Simulation summary

Formula	Case	Theory	Remark	Isotropic ¹⁷O hyperfine coupling a [MHz]	Axial ¹⁷O hyperfine coupling b (A∥ = a + 2b) [MHz]	Quadrupole coupling eQVzz/h of ¹⁷O [MHz]	Net spin on the atom (in its Voronoi cell) [electrons]
m-zirconia	complex formed by Ti replacing Zr and an O interstitial, charge -1, spin 1/2, about C1 symmetry, nucleus: O with 1 O at 2.04 Å and 3 Zr at 2.09 to 2.22 Å, 2.04 Å from the atom with the most spin	PBEsol on HSE06 geometries	this charge is never the stable one	-34.5	-61.7	-4.14	0.385